Crystal & Space group & System & Theory & Remark & Result \\
\hline
triclinic C6H14N2Te10 & #2 & - & r2SCAN+D4 & doubtful & m_h* (harmonic average over directions) 1.195 m₀ \\
rhombohedral In2ScBN4 & #160 & - & PET-MAD-S 1.6 (machine-learned potential) & - & formation energy -0.37 eV per atom \\
B2NSb & - & sheet, strained +1.5% along both in-plane axes & DFT-r2SCAN & - & IP 4.75 eV \\
CaLaPd2As2 & P-3m1 & -2.25% biaxial strain in the (0001) plane & SevenNet-l3i5 (machine-learned potential) & - & ΔE vs. the undeformed cell 11.31 meV atom⁻¹; half-trace of the in-plane stress tensor (compression negative) -3.649 GPa \\